- MgBe₅N₄ [P2/m, #10]: PBE volumetric mass density 2.85 g/cm^3, E_coh 5.13 eV per atom